Simulation summary

compound	method	result
surface with H-Si-O-Si-OH dimer units	PBE	strain and crowding energy -0.09 eV per dimer
functionalized dimer unit H3CO–Si–Si(NH)–F	PBE	strain and crowding energy 1.02 eV per dimer
NC–Si–Si–F dimer with S inserted into the dimer bond (+2% applied strain)	PBE	strain and crowding energy 0.58 eV per dimer
NH-bridged Si dimer with F on the left atom and Cl on the right at a strain of +1%	PBE	strain and crowding energy 0.15 eV per dimer; ionisation energy 5.20 eV
CH2-bridged silicon dimer terminated by H3C (left) and OCH3 (right) at a strain of +0.5%	PBE	strain and crowding energy 0.93 eV per dimer; ionisation energy 3.46 eV
surface of H2N–Si–O–Si–NH2 dimers strained by +1.5%	PBE	strain and crowding energy -0.17 eV per dimer; ionisation energy 3.64 eV